We ran r2SCAN on an In atom (bonded to 6 O; to 5 O without the defect; 2.47 Å from the defect) at an O vacancy (charge +2; the missing O was bonded to 2 In and 1 Ga; nearest metals In at 1.4 Å, In at 2.5 Å, Zn at 2.9 Å, Ga at 3.0 Å and Zn at 3.3 Å) in a-In–Ga–Zn–O with cation ratio In:Ga:Zn = 5:1:3 (remark: not checked against measurements; a learned potential made the glass; includes a lasting rearrangement of the glass; without the cell's charged background, about 0.2 eV higher per unit of positive charge; with the core hole its sign may differ) and found that its initial-state In 1s binding-energy shift (relative to its element's mean in the defect-free film) is 0.07 eV and its initial-state In 1s binding-energy shift (relative to the same atom without the defect) is -0.10 eV.
We ran r2SCAN on an In atom (bonded to 6 O; 2.32 Å from the defect) at interstitial H (charge +1; as a hydroxyl; nearest metals In at 2.3 Å, In at 2.6 Å, In at 2.7 Å, In at 2.9 Å and In at 3.3 Å) in a-In–Ga–Zn–O with cation ratio In:Ga:Zn = 3:1:1 (remark: not checked against measurements; a learned potential made the glass; includes a lasting rearrangement of the glass; without the cell's charged background, about 0.2 eV higher per unit of positive charge; with the core hole its sign may differ) and found that its initial-state In 1s binding-energy shift (relative to its element's mean in the defect-free film) is 0.14 eV and its initial-state In 1s binding-energy shift (relative to the same atom without the defect) is 0.32 eV.
We ran r2SCAN on an In atom (bonded to 7 O; 3.72 Å from the defect) at an O vacancy holding one H (charge -1; as H on metal; the missing O was bonded to 1 In and 2 Ga; nearest metals Ga at 1.9 Å, Ga at 2.0 Å, In at 2.3 Å, In at 3.0 Å and Zn at 3.5 Å) in a-In–Ga–Zn–O with cation ratio In:Ga:Zn = 2:1:1 (remark: not checked against measurements; a learned potential made the glass; it may ionize in a larger cell; metals trap two of the electrons, and in HSE06 such forms are almost never as stable as charge +1; without the cell's charged background, about 0.2 eV higher per unit of positive charge; with the core hole its sign may differ) and found that its initial-state In 1s binding-energy shift (relative to its element's mean in the defect-free film) is 0.12 eV and its initial-state In 1s binding-energy shift (relative to the same atom without the defect) is -0.02 eV.
We ran r2SCAN on an In atom (bonded to 6 O; 3.54 Å from the defect) at an O vacancy holding one H (charge -1; as H on metal; the missing O was bonded to 1 In, 1 Ga and 2 Zn; nearest metals Ga at 1.8 Å, Zn at 1.8 Å, In at 2.4 Å, Zn at 2.4 Å and Ga at 2.6 Å) in a-In–Ga–Zn–O with cation ratio In:Ga:Zn = 3:2:1 (remark: not checked against measurements; a learned potential made the glass; it may ionize in a larger cell; metals trap two of the electrons, and in HSE06 such forms are almost never as stable as charge +1; without the cell's charged background, about 0.2 eV higher per unit of positive charge; with the core hole its sign may differ) and found that its initial-state In 1s binding-energy shift (relative to its element's mean in the defect-free film) is -0.12 eV and its initial-state In 1s binding-energy shift (relative to the same atom without the defect) is -0.12 eV.